monoclinic CdCa4SrSe6 (C2/m, no. 12) by optB88-vdW (remark: doubtful: it includes the strain energy of another functional's geometry) -> SrCa5Se6–SrCd5Se6 mixing energy (C2/m endmembers as reference) 15.27 meV per atom